First-principles data

Calculations on 2H-silicon carbide (space group P63mc) (started as wurtzite) with LDA yield a ΔE_f of -0.26 eV per atom. When SiC (β, cubic, F-43m) is measured, the formation enthalpy is -65 kJ/mol (298 K).
With r²SCAN, we obtain for CdGeO3 (space group R-3c) a ΔE_f of -1.59 eV per atom.
Calculations on orthorhombic VCo4Ga3 (space group Cmmm) (Cmmm order with 42% unlike pairs) with r²SCAN yield a ΔE_f of -0.25 eV per atom.
Calculations on trigonal Pb2Bi2S5 (space group P3m1) (P3m1 order with 36% unlike pairs) with r²SCAN+rVV10 (remark: doubtful: it includes the strain energy of another functional's geometry) yield a ΔE_f of -0.55 eV per atom.
With MACE-MPA-0 (machine-learned potential), we obtain for PbTa2O6 (space group P4/mmm) a ΔE_f of -2.68 eV per atom.
With PBEsol, we obtain for tetragonal Y2Mn3CoGa4 (space group P-4m2) (remark: not the ground state) a ΔE_f of -0.32 eV per atom.
With LDA, we obtain for orthorhombic Ta4Pd3Pt (space group Fmm2) (remark: doubtful: it includes the strain energy of another functional's geometry) a ΔE_f of -0.37 eV per atom.
With LDA, we obtain for hexagonal MoVS2Se2 (space group P-6m2) (remark: doubtful: it includes the strain energy of another functional's geometry) a ΔE_f of -0.88 eV per atom.